Relaxed structures from a DFT study of these cases:
- a Si dangling bond (backed by two N and one O) with added Cl near the interface of Si2N2O on Si(001)
- a Si dangling bond (backed by two N and one O) near the interface of Si2N2O on Si(001)

They can include metastable forms and reference structures, such as a clean host or a free molecule. Learned potentials proposed many of the starting structures, and made any amorphous part.

A periodic cell (ClH7N50O25Si161), relaxed in r2SCAN:
244
Lattice="11.5491 0 0 0 11.5491 0 -0.0578 0.2343 28.0609" pbc="T T T"
O 7.396 7.486 0.105
N 11.289 0.27 0.176
N 3.495 3.39 0.373
Si 9.477 3.91 0.72
Si 6.506 11.465 0.678
Si 1.341 0.391 0.907
Si 5.102 3.717 0.933
Si 5.934 7.595 0.88
Si 1.422 7.814 0.864
Si 9.663 0.103 0.985
Si 10.517 7.82 0.96
Si 2.055 4.052 1.146
Si 1.9 9.849 2.02
Si 5.796 1.809 2.1
Si 9.649 5.883 2.061
Si 5.951 9.626 2.095
Si 5.626 5.7 2.215
Si 9.761 9.672 2.235
Si 9.492 2.067 2.253
Si 1.939 6.024 2.344
Si 1.651 2.124 2.434
Si 3.892 9.767 3.372
Si 3.794 1.929 3.486
Si 7.68 5.816 3.456
Si 7.6 1.993 3.596
Si 11.492 5.803 3.586
Si 7.787 9.614 3.557
Si 0.095 9.764 3.601
Si 11.332 2.062 3.746
Si 3.836 5.941 3.682
Si 3.827 0.054 4.881
Si 3.83 3.895 4.865
Si 7.675 3.94 4.902
Si 7.687 7.71 4.913
Si 11.534 7.785 4.911
Si 3.863 7.906 4.91
Si 7.693 11.579 4.903
Si 11.506 0.088 5.004
Si 11.471 3.972 5.041
Si 5.741 3.951 6.245
Si 1.921 0.08 6.288
Si 5.754 0.067 6.252
Si 9.574 0.053 6.328
Si 1.923 3.904 6.264
Si 9.543 3.948 6.34
Si 1.922 7.795 6.268
Si 5.767 7.812 6.294
Si 9.607 7.762 6.296
Si 1.919 2.006 7.645
Si 5.761 2.019 7.602
Si 1.933 5.835 7.607
Si 5.73 5.853 7.635
Si 9.582 2.003 7.661
Si 9.582 5.853 7.689
Si 1.896 9.708 7.651
Si 5.759 9.731 7.661
Si 9.574 9.687 7.683
Si 3.845 2.031 8.986
Si 7.656 2.017 9.008
Si 11.529 2.007 8.993
Si 0.007 5.809 8.979
Si 3.817 5.826 9.009
Si 7.645 5.845 9.025
Si 3.826 9.723 9.016
Si 11.527 9.699 9.017
Si 7.655 9.73 9.052
Si 0 7.73 10.319
Si 3.819 7.762 10.328
Si -0.019 0.101 10.361
Si 3.834 0.135 10.36
Si 7.658 0.129 10.403
Si -0.009 3.906 10.394
Si 3.814 3.912 10.411
Si 7.659 3.912 10.409
Si 7.639 7.774 10.357
Si 9.609 7.736 11.634
Si 9.611 0.114 11.723
Si 1.911 0.171 11.719
Si 5.714 7.731 11.704
Si 1.912 7.767 11.691
Si 5.724 0.136 11.767
Si 1.891 3.906 11.811
Si 5.731 3.889 11.788
Si 9.609 3.901 11.761
Si 9.62 9.663 12.944
Si 5.688 9.682 12.979
Si 1.901 9.75 12.95
Si 5.744 5.822 13.113
Si 1.918 5.879 13.111
Si 9.572 5.867 13.058
Si 9.653 1.988 13.175
Si 1.886 2.004 13.257
Si 5.717 2.018 13.251
Si 7.659 9.543 14.196
Si 3.768 9.706 14.335
Si -0.004 9.835 14.277
Si 11.49 6 14.388
Si 7.73 1.941 14.525
Si 3.847 5.811 14.506
Si 7.674 5.779 14.47
Si 3.785 1.994 14.703
Si 11.514 2.046 14.688
Si 7.648 11.366 15.584
Si 3.775 7.813 15.718
Si 7.595 7.754 15.73
Si -0.02 8.007 15.666
Si -0.001 4.196 15.845
Si 7.816 3.889 15.904
Si 3.789 11.45 15.905
Si 11.431 11.501 15.94
Si 3.802 4.011 16.079
Si 9.555 8.225 16.902
Si 5.836 10.697 16.891
Si 1.856 7.882 17.083
Si 5.648 8.183 17.062
Si 5.886 3.674 17.222
Si 9.353 11.119 17.156
Si 9.736 4.417 17.319
Si 1.798 4.656 17.319
Si 1.822 11.117 17.255
O 9.246 1.019 17.97
N 1.692 6.315 18.024
N 1.906 9.461 17.987
N 9.1 9.591 18.051
N 6.066 2.197 18.263
H 10.081 3.35 18.283
O 5.319 7.278 18.435
O 1.495 3.523 18.489
Si 9.769 6.581 18.453
N 1.926 0.672 18.599
N 6.296 4.699 18.619
Si 6.134 0.497 18.723
N 8.259 7.149 19.085
Si 1.729 2.219 19.409
Si 5.499 5.985 19.424
Si 8.827 1.466 19.459
Si 6.626 3.27 19.502
Si 8.302 8.844 19.475
N 11.02 7.051 19.631
N 4.838 11.203 19.61
Si 3.302 0.349 19.721
Si 1.114 6.567 19.674
Si 1.642 9.472 19.691
N 7.484 0.479 19.865
H 7.919 6.667 19.912
O 6.819 9.385 19.919
N 3.372 2.057 19.956
N 8.227 3.022 19.956
N 4.098 5.149 19.992
O 0.061 9.659 20.019
N 2.11 7.924 20.335
O 10.12 1.175 20.39
N 2.466 10.667 20.63
Si 4.108 3.421 20.654
Si 10.844 8.398 20.715
Si 5.515 9.999 20.74
O 5.699 3.134 20.845
N 1.32 5.332 20.787
O 6.276 6.464 20.835
N 0.805 2.495 20.927
N 9.225 8.771 20.946
Si 2.985 5.477 21.237
N 4.74 8.574 21.418
Si 10.834 2.067 21.544
Si 7.492 0.324 21.579
Si 8.426 3.265 21.672
O 10.04 3.497 21.759
Si 1.318 3.916 21.783
Si 3.095 8.119 21.792
N 3.032 3.879 21.852
N 6.033 11.109 21.986
H 7.688 4.434 22.127
Si 5.918 7.442 22.115
O 0 8.197 22.169
Si 2.407 10.786 22.31
N 8.716 10.967 22.324
N 8.038 1.763 22.468
N 3.06 6.576 22.522
Si 8.697 9.284 22.489
O 3.617 11.734 22.707
N 7.174 8.473 22.756
N 2.632 9.262 22.969
O 1.087 11.312 23.045
N 10.752 1.396 23.138
Si 5.141 0.29 23.22
Si 9.136 0.711 23.387
N 5.19 1.997 23.374
H 6.066 2.497 23.44
N 0.817 4.286 23.462
N 5.379 6.381 23.476
H 6.775 8.831 23.626
Si 11.149 8.069 23.735
Si 0.779 1.109 23.892
N 2.198 2.098 23.932
O 7.944 6.061 23.855
N 10.543 6.503 23.925
N 9.776 9.131 23.912
Si 3.783 5.9 23.979
Si 3.884 2.549 24.278
N 3.539 4.239 24.363
Si 11.315 5.11 24.463
Si 1.924 3.65 24.628
Si 6.531 5.964 24.616
Si 2.417 9.16 24.633
Si 9.212 5.953 24.806
N 0.992 8.155 24.788
N 5.398 11.333 24.825
N 8.512 11.569 24.89
N 9.854 4.351 25.005
H 5.23 10.379 25.126
O 6.544 4.46 25.22
Si 9.23 10.048 25.269
O 0.389 1.025 25.448
O 3.876 8.836 25.393
N 3.167 6.509 25.489
O 6.452 7.104 25.786
Cl 2.214 10.784 25.821
Si 1.514 6.942 25.908
N 4.1 2.064 25.968
N 0.524 5.605 25.968
Si 5.377 0.953 26.083
O 8.107 9.196 26.102
N 6.812 1.948 26.164
O 8.934 6.694 26.226
N 1.672 3.347 26.311
O 10.443 10.539 26.25
Si 8.195 0.964 26.368
N 9.685 1.76 26.372
Si 9.713 3.449 26.446
Si 10.912 0.55 26.557
Si 6.847 3.625 26.604
Si 3.667 7.735 26.599
Si 7.724 7.711 26.602
Si 2.943 2.512 27.145
Si 0.757 4.438 27.266
N 2.069 7.73 27.346
N 8.334 3.928 27.369
O 5.402 11.633 27.47
O 5.746 4.246 27.569
H 10.041 8.201 27.614
N 10.766 3.931 27.701
O 2.354 1.138 27.826
O 4.75 7.886 27.752
N 8.098 0.256 28.004

A periodic cell (ClH7N50O25Si161), relaxed in r2SCAN:
244
Lattice="11.5491 0 0 0 11.5491 0 -0.0578 0.2343 28.0609" pbc="T T T"
O 7.266 7.522 0.084
N 11.33 0.237 0.217
N 3.523 3.316 0.384
Si 9.525 3.96 0.739
Si 6.532 11.502 0.674
Si 5.777 7.686 0.831
Si 5.107 3.723 0.924
Si 1.243 7.675 0.931
Si 9.694 0.112 1.02
Si 1.386 0.302 0.959
Si 10.383 7.826 1.077
Si 2.09 4.001 1.173
Si 1.847 9.747 2.031
Si 5.822 1.832 2.106
Si 9.566 5.882 2.135
Si 5.892 9.675 2.095
Si 5.517 5.749 2.169
Si 9.542 2.09 2.254
Si 9.691 9.698 2.298
Si 1.671 2.074 2.446
Si 1.863 5.945 2.421
Si 3.836 9.755 3.383
Si 3.811 1.918 3.495
Si 7.576 5.824 3.452
Si 7.629 2.002 3.589
Si 11.423 5.751 3.644
Si 7.717 9.629 3.581
Si 0.058 9.733 3.627
Si 3.782 5.924 3.709
Si 11.355 2.038 3.767
Si 3.81 0.044 4.89
Si 7.666 0.044 4.915
Si 3.821 3.876 4.882
Si 7.63 3.943 4.902
Si 7.645 7.71 4.92
Si 11.504 7.757 4.932
Si 3.842 7.897 4.923
Si 11.492 0.062 5.021
Si 11.44 3.932 5.085
Si 1.908 0.073 6.3
Si 5.733 0.066 6.265
Si 1.91 3.892 6.278
Si 5.719 3.931 6.269
Si 9.574 7.747 6.303
Si 1.901 7.784 6.278
Si 5.741 7.802 6.311
Si 9.554 11.589 6.335
Si 9.5 3.931 6.351
Si 5.741 2.006 7.624
Si 1.926 5.825 7.616
Si 5.719 5.84 7.646
Si 1.907 1.996 7.658
Si 9.552 1.988 7.671
Si 9.564 5.838 7.695
Si 1.887 9.698 7.658
Si 5.749 9.726 7.669
Si 9.557 9.673 7.688
Si 3.83 2.021 9.004
Si 7.638 1.999 9.025
Si 11.511 1.999 8.993
Si -0.004 5.798 8.98
Si 3.809 5.815 9.02
Si 7.634 5.832 9.035
Si 3.818 9.714 9.023
Si 11.516 9.689 9.018
Si 7.644 9.719 9.06
Si -0.001 7.72 10.318
Si 3.82 7.753 10.334
Si 3.83 0.123 10.37
Si 7.651 0.113 10.414
Si 11.523 0.092 10.359
Si -0.014 3.897 10.396
Si 3.81 3.903 10.423
Si 7.653 3.899 10.417
Si 7.637 7.762 10.362
Si 9.61 7.726 11.633
Si 9.61 0.102 11.724
Si 1.906 0.162 11.72
Si 5.716 7.721 11.71
Si 1.912 7.757 11.691
Si 5.722 0.123 11.776
Si 1.887 3.897 11.814
Si 5.73 3.878 11.796
Si 9.607 3.891 11.762
Si 1.907 9.74 12.949
Si 9.628 9.652 12.942
Si 5.7 9.671 12.986
Si 5.751 5.813 13.117
Si 1.923 5.871 13.112
Si 9.577 5.858 13.054
Si 9.66 1.977 13.172
Si 1.891 1.993 13.257
Si 5.724 2.005 13.256
Si 7.675 9.537 14.201
Si 3.778 9.695 14.332
Si 0.004 9.825 14.272
Si 11.495 5.991 14.383
Si 7.742 1.93 14.524
Si 3.855 5.8 14.506
Si 7.685 5.773 14.469
Si -0.029 2.037 14.683
Si 3.794 1.982 14.701
Si 7.676 11.359 15.592
Si 7.619 7.747 15.732
Si 3.794 7.805 15.716
Si -0.006 7.998 15.657
Si 0.012 4.185 15.836
Si 7.839 3.88 15.895
Si 3.81 11.438 15.899
Si 11.448 11.493 15.931
Si 3.822 3.997 16.076
Si 9.581 8.219 16.907
Si 5.859 10.687 16.886
Si 1.87 7.873 17.068
Si 5.671 8.176 17.054
Si 5.915 3.66 17.211
Si 1.84 11.108 17.238
Si 9.386 11.112 17.165
Si 9.756 4.41 17.315
Si 1.817 4.639 17.301
O 9.3 1.005 17.993
N 1.71 6.3 18.001
N 1.908 9.454 17.975
N 9.138 9.585 18.063
N 6.106 2.186 18.253
H 10.097 3.342 18.279
O 5.35 7.267 18.428
O 1.51 3.508 18.471
Si 9.799 6.572 18.452
N 1.956 0.667 18.577
N 6.341 4.686 18.605
Si 6.174 0.488 18.714
N 8.297 7.149 19.093
Si 1.75 2.207 19.394
Si 5.539 5.968 19.403
Si 8.867 1.451 19.478
Si 6.667 3.258 19.49
Si 8.344 8.84 19.489
N 11.053 7.033 19.633
N 4.869 11.199 19.59
Si 3.331 0.346 19.693
Si 1.147 6.544 19.651
Si 1.668 9.465 19.679
N 7.516 0.47 19.872
N 3.398 2.052 19.942
H 7.956 6.66 19.915
O 6.859 9.391 19.921
N 8.262 3.01 19.961
N 4.145 5.13 19.98
O 0.096 9.638 20.06
N 2.146 7.908 20.299
O 10.14 1.155 20.436
N 2.501 10.668 20.606
Si 4.148 3.402 20.652
N 1.367 5.299 20.749
Si 10.885 8.363 20.737
Si 5.545 10.008 20.725
O 5.741 3.116 20.833
O 6.327 6.452 20.812
N 0.832 2.471 20.91
N 9.268 8.751 20.969
Si 3.018 5.456 21.207
N 4.781 8.567 21.395
Si 7.513 0.316 21.589
Si 10.871 2.061 21.573
Si 8.447 3.244 21.678
Si 3.127 8.11 21.739
O 10.056 3.482 21.775
Si 1.363 3.882 21.768
N 3.082 3.872 21.857
N 6.033 11.13 21.976
H 7.713 4.418 22.139
Si 5.962 7.444 22.069
O 0.031 8.122 22.191
Si 2.42 10.79 22.287
N 8.722 10.954 22.356
N 8.051 1.751 22.483
N 3.096 6.571 22.486
Si 8.752 9.272 22.511
N 7.189 8.498 22.745
O 3.615 11.734 22.741
N 2.629 9.251 22.891
O 1.111 11.317 23.028
Si 5.149 0.358 23.197
N 10.771 1.399 23.181
Si 9.161 0.709 23.403
N 5.116 2.065 23.354
N 0.794 4.239 23.369
N 5.42 6.301 23.398
H 6.665 9.067 23.413
H 5.977 2.587 23.451
Si 11.268 8.085 23.785
Si 0.797 1.08 23.927
Si 3.803 5.855 23.912
O 7.995 6.15 23.88
N 9.863 9.15 23.938
N 2.132 2.15 23.988
N 10.592 6.563 24.079
Si 3.793 2.557 24.301
N 3.486 4.263 24.431
Si 11.349 5.095 24.376
Si 6.562 5.906 24.526
Si 2.619 9.039 24.556
N 1.19 8.047 24.748
Si 1.838 3.76 24.766
N 5.507 11.409 24.778
Si 9.243 5.967 24.867
O 4.307 8.844 24.922
N 8.576 11.589 24.921
N 9.893 4.381 25.023
H 5.375 10.441 25.04
O 6.62 4.487 25.245
Si 9.253 10.05 25.283
O 0.483 0.713 25.461
N 3.404 6.619 25.459
N 0.947 5.328 25.687
O 6.265 7.144 25.756
N 4.114 2.039 25.973
Si 1.708 6.885 25.968
Si 4.582 7.687 26.023
O 8.043 9.178 26.013
Cl 2.454 10.494 25.954
Si 5.438 0.986 26.06
N 6.878 1.978 26.158
O 8.758 6.631 26.273
Si 8.272 0.999 26.391
N 9.799 1.77 26.388
N 1.638 3.135 26.409
O 10.382 10.481 26.373
Si 9.784 3.467 26.468
Si 10.963 0.479 26.603
Si 6.904 3.629 26.639
Si 7.673 7.756 26.629
Si 2.96 2.384 27.195
Si 0.865 4.406 27.275
N 8.39 3.909 27.391
O 5.473 11.645 27.434
N 1.628 7.357 27.506
O 5.783 4.272 27.568
O 4.703 8.078 27.572
N 10.804 4.114 27.674
H 9.898 8.166 27.721
O 2.461 0.985 27.901
N 8.139 0.29 28.018

A periodic cell (ClH7N50O25Si161), relaxed in HSE06:
244
Lattice="11.5491 0 0 0 11.5491 0 -0.0578 0.2343 28.0609" pbc="T T T"
O 7.391 7.49 0.101
N 11.296 0.258 0.176
N 3.505 3.368 0.386
Si 9.494 3.901 0.733
Si 6.519 11.468 0.684
Si 1.345 0.377 0.908
Si 5.935 7.586 0.881
Si 1.423 7.796 0.871
Si 9.672 0.098 0.984
Si 5.106 3.699 0.954
Si 10.52 7.808 0.986
Si 2.068 4.034 1.153
Si 1.899 9.834 2.027
Si 5.806 1.796 2.123
Si 9.656 5.87 2.082
Si 5.956 9.621 2.096
Si 5.631 5.691 2.225
Si 9.766 9.669 2.245
Si 9.504 2.056 2.261
Si 1.66 2.107 2.439
Si 1.945 6.008 2.351
Si 3.895 9.759 3.376
Si 3.8 1.916 3.495
Si 7.684 5.805 3.468
Si 7.614 1.984 3.608
Si 11.5 5.79 3.596
Si 7.79 9.607 3.562
Si 0.099 9.754 3.611
Si 3.841 5.932 3.691
Si 11.342 2.051 3.755
Si 3.831 0.042 4.89
Si 3.836 3.884 4.87
Si 7.683 3.931 4.913
Si 7.692 7.702 4.919
Si -0.01 7.774 4.917
Si 3.867 7.9 4.915
Si 7.699 11.569 4.911
Si 11.514 0.078 5.013
Si 11.48 3.96 5.051
Si 1.927 0.07 6.297
Si 5.76 0.057 6.259
Si 1.931 3.893 6.272
Si 5.746 3.94 6.252
Si 9.551 3.938 6.348
Si 1.927 7.786 6.274
Si 5.771 7.803 6.299
Si 9.611 7.753 6.302
Si 9.58 11.592 6.335
Si 5.765 2.009 7.608
Si 1.939 5.826 7.611
Si 5.735 5.843 7.639
Si 1.925 1.996 7.652
Si 9.588 1.992 7.668
Si 9.588 5.844 7.696
Si 1.9 9.698 7.658
Si 5.764 9.722 7.667
Si 9.58 9.676 7.689
Si -0.015 1.997 8.998
Si 3.851 2.022 8.993
Si 7.661 2.007 9.014
Si 0.013 5.799 8.984
Si 3.822 5.816 9.014
Si 7.649 5.835 9.031
Si -0.017 9.689 9.023
Si 3.83 9.714 9.021
Si 7.66 9.72 9.057
Si 0.005 7.72 10.323
Si 3.823 7.753 10.331
Si -0.015 0.091 10.366
Si 3.839 0.125 10.365
Si 7.662 0.119 10.408
Si -0.004 3.896 10.399
Si 3.818 3.903 10.416
Si 7.663 3.902 10.414
Si 7.644 7.765 10.362
Si 9.614 7.726 11.637
Si 9.616 0.104 11.728
Si 1.915 0.161 11.723
Si 5.717 7.724 11.706
Si 1.917 7.756 11.695
Si 5.728 0.127 11.772
Si 1.895 3.895 11.815
Si 5.734 3.88 11.791
Si 9.614 3.891 11.765
Si 9.626 9.652 12.948
Si 1.906 9.739 12.953
Si 5.691 9.674 12.983
Si 5.746 5.816 13.113
Si 1.921 5.87 13.115
Si 9.575 5.858 13.061
Si 9.657 1.978 13.179
Si 1.888 1.992 13.26
Si 5.72 2.008 13.254
Si 7.664 9.536 14.197
Si 3.772 9.694 14.339
Si 0.001 9.825 14.28
Si 11.494 5.992 14.392
Si 7.732 1.934 14.526
Si 3.851 5.801 14.507
Si 7.674 5.774 14.467
Si 3.788 1.98 14.705
Si 11.517 2.035 14.692
Si 7.65 11.357 15.585
Si 7.598 7.749 15.729
Si 3.777 7.802 15.722
Si -0.017 7.999 15.67
Si 0 4.187 15.847
Si 7.813 3.885 15.9
Si 3.792 11.436 15.908
Si 11.437 11.488 15.945
Si 3.805 4 16.076
Si 9.555 8.223 16.905
Si 5.84 10.681 16.893
Si 1.857 7.869 17.09
Si 5.654 8.17 17.06
Si 5.889 3.658 17.226
Si 9.355 11.11 17.156
Si 9.73 4.42 17.309
Si 1.802 4.644 17.322
Si 1.829 11.101 17.266
O 9.25 1.002 17.978
N 1.695 6.302 18.027
N 1.911 9.447 17.993
N 9.106 9.586 18.048
N 6.07 2.183 18.262
H 10.053 3.35 18.275
O 5.332 7.254 18.426
O 1.506 3.5 18.482
Si 9.774 6.581 18.453
N 1.939 0.654 18.61
N 6.297 4.679 18.62
Si 6.14 0.484 18.727
N 8.269 7.149 19.085
Si 1.738 2.206 19.416
Si 5.504 5.968 19.422
Si 8.829 1.453 19.463
Si 6.628 3.251 19.504
Si 8.312 8.842 19.474
N 11.028 7.04 19.63
N 4.848 11.194 19.613
Si 3.311 0.335 19.728
Si 1.12 6.554 19.677
Si 1.655 9.456 19.697
N 7.484 0.471 19.869
H 7.916 6.669 19.907
O 6.83 9.385 19.919
N 3.376 2.044 19.964
N 8.231 3.008 19.953
N 4.105 5.131 19.993
O 0.078 9.643 20.03
N 2.119 7.907 20.339
O 10.122 1.168 20.391
N 2.488 10.645 20.637
Si 4.113 3.411 20.654
Si 10.853 8.385 20.716
Si 5.528 9.995 20.745
O 5.702 3.119 20.845
N 1.331 5.319 20.788
O 6.275 6.453 20.831
N 0.809 2.489 20.927
N 9.237 8.772 20.941
Si 2.993 5.467 21.235
N 4.751 8.569 21.42
Si 10.837 2.058 21.542
Si 7.498 0.316 21.583
Si 8.432 3.248 21.667
O 10.043 3.484 21.755
Si 1.327 3.904 21.789
Si 3.107 8.112 21.79
N 3.04 3.871 21.855
N 6.039 11.104 21.992
H 7.695 4.417 22.125
Si 5.923 7.431 22.112
O -0.005 8.172 22.173
Si 2.421 10.772 22.318
N 8.717 10.958 22.33
N 8.047 1.751 22.466
N 3.082 6.567 22.516
Si 8.705 9.274 22.485
N 7.184 8.459 22.748
O 3.627 11.715 22.726
N 2.636 9.246 22.974
O 1.1 11.315 23.032
N 10.759 1.384 23.133
Si 5.151 0.284 23.231
Si 9.146 0.703 23.384
N 5.194 1.988 23.387
H 6.067 2.492 23.439
N 0.82 4.277 23.465
N 5.39 6.375 23.48
H 6.783 8.82 23.612
Si 11.149 8.058 23.739
Si 0.786 1.103 23.888
N 2.201 2.098 23.935
O 7.953 6.045 23.866
N 10.547 6.495 23.948
N 9.782 9.126 23.91
Si 3.792 5.894 23.977
Si 3.884 2.543 24.283
N 3.541 4.235 24.367
Si 11.321 5.1 24.47
Si 1.928 3.648 24.636
Si 6.541 5.969 24.626
Si 2.417 9.143 24.638
Si 9.217 5.944 24.823
N 0.992 8.143 24.79
N 5.415 11.332 24.836
N 8.53 11.573 24.894
N 9.863 4.347 25.023
H 5.232 10.384 25.142
O 6.551 4.478 25.256
Si 9.241 10.048 25.266
O 0.384 1.022 25.44
O 3.869 8.846 25.419
N 3.173 6.518 25.479
O 6.463 7.123 25.778
Cl 2.197 10.781 25.795
Si 1.52 6.931 25.906
N 4.106 2.06 25.971
N 0.549 5.582 25.966
Si 5.393 0.961 26.085
O 8.127 9.195 26.104
N 6.828 1.952 26.168
O 8.932 6.69 26.235
O 10.45 10.537 26.249
N 1.683 3.332 26.318
Si 8.207 0.964 26.375
N 9.696 1.758 26.387
Si 9.725 3.445 26.462
Si 10.918 0.544 26.557
Si 6.864 3.624 26.622
Si 3.663 7.731 26.607
Si 7.73 7.716 26.603
Si 2.95 2.498 27.153
Si 0.772 4.423 27.271
N 8.351 3.922 27.387
N 2.067 7.714 27.35
O 5.417 11.649 27.477
O 5.767 4.221 27.602
H 10.04 8.179 27.641
N 10.78 3.93 27.712
O 2.358 1.123 27.83
O 4.743 7.859 27.762
N 8.107 0.256 28.01
